DFT results

r2SCAN0 run on triclinic BaCs2O2 (P-1) finished: theoretical VBM–CBM gap = 3.2 eV
r2SCAN+D3(BJ) run on triclinic C14H10In2Cl4O4 (P-1) finished: theoretical density = 2.331 g cm⁻³, mean nearest-neighbour distance = 1.354 Å, a-axis lattice constant = 6.734 Å, cell parameter along the b axis = 8.696 Å, c-axis length = 8.699 Å, average nearest-neighbor distance at the 2-coordinate In site = 2.288 Å